First-principles data

In4CuK3Se8 (P21) by r2SCAN+rVV10 -> bulk elastic modulus 23 GPa
MgBeTi2V2O8 (C2221) by r2SCAN+U -> bulk elastic modulus 176 GPa
Al4Be3MgB4 (P-43m), no spin by r2SCAN meta-GGA -> bulk elastic modulus 132 GPa
NbYB4 (Pbam) by r2SCAN meta-GGA -> bulk elastic modulus 209 GPa
RbZnBrCl2 (Pnma) by r2SCAN+rVV10 -> bulk elastic modulus 18 GPa
TlPb6BiNiSi6O21 (R32) by r2SCAN meta-GGA -> bulk elastic modulus 48 GPa
Os4BaB4 (P42/n) by r2SCAN meta-GGA -> bulk elastic modulus 240 GPa
PdCs4 (Im-3m) by r2SCAN+rVV10 -> bulk elastic modulus 6 GPa
Ta2MgO4 (Pnnm) by r2SCAN meta-GGA -> bulk elastic modulus 187 GPa
AlBiTeO6 (P-31c) by r2SCAN meta-GGA -> bulk elastic modulus 155 GPa
CsHgSbTe3 (P21/c) by r2SCAN meta-GGA -> bulk elastic modulus 13 GPa
BiNiO3 (Pnma) by r2SCAN+U -> bulk elastic modulus 138 GPa
MoY2O6 (C2/c) by r2SCAN meta-GGA -> bulk elastic modulus 126 GPa
tetragonal bismuth oxide iodide by r2SCAN meta-GGA -> bulk elastic modulus 26 GPa
Mg3Hf2TiPt6 (I4/mmm) by r2SCAN meta-GGA -> bulk elastic modulus 171 GPa
Sc6C2O2N (C2/m) by r2SCAN meta-GGA -> bulk elastic modulus 153 GPa
Tc4ZrGe3 (Im-3m) by r2SCAN meta-GGA -> bulk elastic modulus 223 GPa
chalcopyrite copper aluminum telluride by r2SCAN meta-GGA -> bulk elastic modulus 56 GPa
NbMgB4 (Pmmm) by r2SCAN meta-GGA -> bulk elastic modulus 226 GPa
Cr3Si-type Nb3Si by r2SCAN meta-GGA -> bulk elastic modulus 185 GPa
Sn4Ir4Ti3Hf (P-43m) by r2SCAN meta-GGA -> bulk elastic modulus 157 GPa
La16As2O16Te3Se2 (Immm) by r2SCAN+rVV10 -> bulk elastic modulus 71 GPa
WYB4 (Cmmm) by r2SCAN+rVV10 -> bulk elastic modulus 231 GPa
La2LiO3 (Immm) by r2SCAN meta-GGA -> bulk elastic modulus 127 GPa